Computed values

Within DFT (r2SCAN), Hf4RuZn3 (P4/mmm) is found to have a nearest neighbours (Hf–Ru) of 2.80 Å and a nearest neighbours (Hf–Zn) of 2.83 Å.
BiIn2Se4 (Imma) was studied in r2SCAN+rVV10, where its electrons per atom (filled shells, Se 4p) equals 4.5 and its band centre from the Fermi level (filled shells, Se 4p) equals -3.66 eV.
Within DFT (r2SCAN), Li2CdZnP2 (R3m) is found to have a mean electron mass of 0.16 electron masses.
Within r2SCAN+rVV10, CaLaY2Te4 (P2/m) (remark: metallic, and in good metals electrons carry most of the heat) is found to have a bulk over shear modulus of 2.01, a longitudinal sound speed of 4.10 km/s, a transverse sound speed of 2.24 km/s, a mean sound speed of 2.50 km/s, a Debye temperature of 238 K and a minimum lattice thermal conductivity of 0.49 W/(m K).